First-principles data

HSE06 on r²SCAN geometries run on amorphous In-Zn oxide (In:Zn = 2:1), O atom (bonded to 3 In; 2.64 Å from the defect) at an O vacancy holding two H (charge 0; as two H on metals; the missing O was bonded to 4 In; nearest metals In at 1.7 Å, In at 2.4 Å, In at 2.4 Å, In at 2.8 Å and Zn at 3.7 Å) (remark: such values missed their lab check; a learned potential made the glass; includes a lasting rearrangement of the glass) finished: quadrupole coupling C_Q of ¹⁷O = 4.52 MHz
HSE06 on r²SCAN geometries run on amorphous mixed oxide of indium, gallium and zinc in the atomic proportions 5:1:6, O atom (bonded to 2 In and 2 Zn; 3.93 Å from the defect) at interstitial H (charge +1; as a hydroxyl; nearest metals Zn at 2.5 Å, Zn at 2.5 Å, Zn at 2.5 Å, Zn at 2.6 Å and Zn at 2.8 Å) (remark: such values missed their lab check; a learned potential made the glass; includes a lasting rearrangement of the glass) finished: quadrupole coupling C_Q of ¹⁷O = 4.28 MHz
DFT (r2SCAN) run on amorphous In-Ga-Zn oxide (In:Ga:Zn = 10:1:1), O atom (bonded to 3 In and 1 Zn; 3.94 Å from the defect) at interstitial H (charge -1; as H on metal; nearest metals In at 1.8 Å, In at 2.6 Å, In at 2.9 Å, In at 3.0 Å and In at 3.1 Å) (remark: such values missed their lab check; a learned potential made the glass; the structure isn't a minimum in HSE06; usually not the lowest form at this charge) finished: quadrupole coupling C_Q of ¹⁷O = -1.02 MHz, field-gradient asymmetry η = 0.86
DFT (r2SCAN) run on amorphous indium zinc oxide with an atomic In:Zn ratio of 5:1, O atom (bonded to 3 In; to 4 In without the defect; 1.62 Å from the defect) at interstitial H (charge +1; as a hydroxyl; nearest metals Zn at 2.4 Å, In at 2.6 Å, In at 2.7 Å, In at 2.8 Å and Zn at 2.8 Å) (remark: such values missed their lab check; a learned potential made the glass) finished: quadrupole coupling C_Q of ¹⁷O = 3.88 MHz, field-gradient asymmetry η = 0.46
HSE06 on r²SCAN geometries run on amorphous Ga2O3, O atom (bonded to 3 Ga; 2.74 Å from the defect) (the lower in coupling of 2 such) at interstitial H (charge -1; as H on metal; nearest metals Ga at 1.6 Å, Ga at 1.8 Å, Ga at 2.8 Å, Ga at 2.8 Å and Ga at 3.0 Å) (remark: such values missed their lab check; a learned potential made the glass; usually not the lowest form at this charge; includes a lasting rearrangement of the glass) finished: quadrupole coupling C_Q of ¹⁷O = 4.99 MHz
LAK on r²SCAN geometries run on amorphous gallium zinc oxide with an atomic Ga:Zn ratio of 2:1, O atom (bonded to 3 Ga and 1 Zn; 2.62 Å from the defect) (the lower in coupling of 2 such) at an O vacancy holding two H (charge 0; as two H on metals; the missing O was bonded to 2 Ga and 1 Zn; nearest metals Ga at 1.7 Å, Ga at 1.9 Å, Zn at 2.0 Å, Zn at 3.0 Å and Ga at 3.1 Å) (remark: such values missed their lab check; a learned potential made the glass) finished: quadrupole coupling C_Q of ¹⁷O = -3.06 MHz
r²SCAN with semicore states run on amorphous mixed oxide of indium, gallium and zinc in the atomic proportions 2:1:1, O atom (bonded to 3 In and 1 Zn at 2.04 to 2.22 Å), defect-free, quenched sample 8 (remark: such values missed their lab check; a learned potential made the glass) finished: quadrupole coupling C_Q of ¹⁷O = 1.94 MHz
LAK on r²SCAN geometries run on amorphous In-Ga-Zn oxide (In:Ga:Zn = 2:3:1), O atom (bonded to 1 In, 2 Ga and 1 Zn; 3.25 Å from the defect) at interstitial H (charge -1; as a hydroxyl; nearest metals Ga at 2.4 Å, Ga at 2.5 Å, In at 2.6 Å, Ga at 2.7 Å and In at 2.9 Å) (remark: such values missed their lab check; a learned potential made the glass; it may ionize in a larger cell; metals trap two of the electrons, and in HSE06 such forms are almost never as stable as charge +1) finished: quadrupole coupling C_Q of ¹⁷O = 1.51 MHz
LAK on r²SCAN geometries run on amorphous mixed oxide of indium, gallium and zinc in the atomic proportions 2:1:3, O atom (bonded to 2 Ga and 1 Zn at 1.81 to 1.99 Å), defect-free, quenched sample 3 (remark: such values missed their lab check; a learned potential made the glass) finished: quadrupole coupling C_Q of ¹⁷O = 4.62 MHz
LAK on r²SCAN geometries run on amorphous mixed oxide of indium, gallium and zinc in the atomic proportions 3:2:1, O atom (bonded to 2 In and 1 Ga at 1.92 to 2.14 Å), defect-free, quenched sample 4 (remark: such values missed their lab check; a learned potential made the glass) finished: quadrupole coupling C_Q of ¹⁷O = 3.99 MHz
HSE06 on r²SCAN geometries run on amorphous mixed oxide of indium, gallium and zinc in the atomic proportions 1:2:1, O atom (bonded to 1 In and 2 Ga; 3.83 Å from the defect) at an O vacancy (charge 0; the missing O was bonded to 2 Ga and 1 Zn; nearest metals Zn at 1.6 Å, Ga at 1.7 Å, Ga at 2.3 Å, Ga at 2.8 Å and Zn at 3.7 Å) (remark: such values missed their lab check; a learned potential made the glass) finished: quadrupole coupling C_Q of ¹⁷O = 5.63 MHz
DFT (r2SCAN) run on amorphous Ga-Zn oxide (Ga:Zn = 1:2), O atom (bonded to 1 Ga and 2 Zn; 2.77 Å from the defect) at an O vacancy (charge +2; the missing O was bonded to 2 Ga and 2 Zn; nearest metals Zn at 2.1 Å, Ga at 2.5 Å, Ga at 2.6 Å, Ga at 2.6 Å and Zn at 2.7 Å) (remark: such values missed their lab check; a learned potential made the glass) finished: quadrupole coupling C_Q of ¹⁷O = 3.22 MHz, field-gradient asymmetry η = 0.75
LAK on r²SCAN geometries run on amorphous In-Ga-Zn oxide (In:Ga:Zn = 1:4:1), O atom (bonded to 1 In and 2 Ga; 3.07 Å from the defect) at an O vacancy holding one H (charge +1; as H on metal; the missing O was bonded to 2 Ga and 1 Zn; nearest metals Ga at 1.7 Å, Ga at 2.2 Å, Zn at 2.7 Å, Ga at 2.9 Å and Ga at 3.5 Å) (remark: such values missed their lab check; a learned potential made the glass) finished: quadrupole coupling C_Q of ¹⁷O = 4.35 MHz
DFT (r2SCAN) run on amorphous indium zinc oxide with an atomic In:Zn ratio of 1:5, O atom (bonded to 1 In and 3 Zn; 3.69 Å from the defect) at interstitial H (charge -1; as a hydroxyl; nearest metals Zn at 2.4 Å, Zn at 2.4 Å, Zn at 2.7 Å, Zn at 2.7 Å and Zn at 3.0 Å) (remark: such values missed their lab check; a learned potential made the glass; it may ionize in a larger cell; metals trap two of the electrons, and in HSE06 such forms are almost never as stable as charge +1; includes a lasting rearrangement of the glass) finished: quadrupole coupling C_Q of ¹⁷O = 3.59 MHz, field-gradient asymmetry η = 0.48
LAK on r²SCAN geometries run on amorphous indium zinc oxide with an atomic In:Zn ratio of 1:2, O atom (bonded to 1 In and 4 Zn; to 1 In and 3 Zn without the defect; 2.97 Å from the defect) at interstitial H (charge -1; as a hydroxyl; nearest metals Zn at 2.4 Å, In at 2.5 Å, Zn at 2.6 Å, In at 2.7 Å and Zn at 2.7 Å) (remark: such values missed their lab check; a learned potential made the glass; it may ionize in a larger cell; metals trap two of the electrons, and in HSE06 such forms are almost never as stable as charge +1) finished: quadrupole coupling C_Q of ¹⁷O = -2.67 MHz
LAK on r²SCAN geometries run on amorphous indium zinc oxide with an atomic In:Zn ratio of 1:3, O atom (bonded to 3 In and 1 Zn; 3.75 Å from the defect) at an O vacancy with one H 2.4 Å away (charge -1; as H on metal; the missing O was bonded to 1 In and 3 Zn; the metals nearest to the vacant site are In at 1.7 Å, Zn at 1.8 Å, Zn at 2.0 Å, Zn at 2.3 Å and In at 3.3 Å) (remark: such values missed their lab check; a learned potential made the glass; it may ionize in a larger cell; metals trap two of the electrons, and in HSE06 such forms are almost never as stable as charge +1) finished: quadrupole coupling C_Q of ¹⁷O = -2.02 MHz